melt-quenched amorphous silicon germanium boron oxide (Ge/(Si+Ge+B) = 0.3, B/(Si+Ge+B) = 0.11) by r2SCAN with HSE06's shift (remark: a learned potential made the glass) -> theoretical Tauc gap 5.992 eV, n at 633 nm 1.499
melt-quenched amorphous HfLuON (21.2 at.% Hf, 18.1 at.% Lu, 43.1 at.% O and 17.6 at.% N) by r2SCAN with HSE06's shift (remark: a learned potential made the glass) -> theoretical Tauc gap 3.528 eV, n at 633 nm 2.234